[r2SCAN+D3(BJ)] Ta2Cr2O11 [R-3m, no. 166], ultrathin sheet, number of layers: 1: calculated minimum vertical band gap = 2.265 eV